First-principles data

Crystal, Symmetry, Case, Theory, Remark, Work function φ [eV]
MgZr2N (11-20) surface, No. 160, 6.5 Å thick film, HSE06, -, 3.00
Sc2InS, -, "(11-20) film, film thickness ~9 Å, plane indexed on the ordered lattice", HSE06, -, 2.81
Mg2LaZn4 (100) surface, No. 139, 6.9 Å thick film, HSE06, -, 3.98
ThFe2Ge2, I4/mmm, "(101) surface, 11.3 Å film", rVV10, doubtful, 4.77
WIr3Co2 (110) surface, No. 12, 5.1 Å thick film, r2SCAN, -, 4.69
ZrPtPd2 (001) surface, No. 63, 4.6 Å thick film, r2SCAN, -, 4.82
Y2ZrN3 (10-10) surface, No. 164, 8.7 Å thick film, vdW-DF3-opt2, -, 3.58
Cu4Al, P-3m1, "(10-10) surface, 9.1 Å film", r2SCAN, -, 4.43
Nb3Au2, -, "(110) film, approximately 10 Å thick, with Ta on the outermost Nb sites", r2SCAN, -, 4.84
Au6Ag2Zn3 (100) surface, No. 12, 9.2 Å thick film, vdW-DF2, -, 4.99
CaCu4Zn2, -, "(101) film, ~8 Å thick, indexed on the ordered crystal's axes, outermost Cu replaced by Ag", r2SCAN, -, 4.32
LaGa4Al, Cmcm, "(110) surface, 4.3 Å film", LDA, -, 3.50
CrFe5Ni6 (100) surface, No. 12, 6.1 Å thick film, PBEsol, doubtful, 5.12
TiPd7 (100) surface, No. 139, 7.7 Å thick film, PBEsol, -, 4.93
CoMoAs2 (10-10) surface, No. 194, 5.9 Å thick film, r2SCAN, -, 4.75
W7Ag (100) surface, No. 65, 7.9 Å thick film, PBEsol, -, 4.33
Ni2TeSe3, R-3m, "sheet, 2 layers", r²SCAN+D3(BJ), -, 4.93
Mg2PtPd3 (010) surface, No. 65, 18.2 Å thick film, r2SCAN, -, 4.45
BaSrMgPd (11-20) surface, No. 160, 11.4 Å thick film, r2SCAN, -, 2.70
La6AlSb2 (10-10) surface, No. 189, 7.3 Å thick film, r²SCAN+D3(BJ), -, 2.64
SrMgAu2Ga2 (10-10) surface, No. 164, 15.4 Å thick film, PBEsol, -, 4.39
MgZrSb, -, "(100) film, about 11 Å thick (on the ordered crystal's own axes), with In for the outermost Mg", vdW-DF3-opt2, -, 4.16
Mg8Ga (001) surface, No. 139, 4.4 Å thick film, PBEsol, -, 3.55
La3Zn2Al, -, "(110) film, about 13 Å thick, with Cd for the outermost Al", HSE06, -, 3.10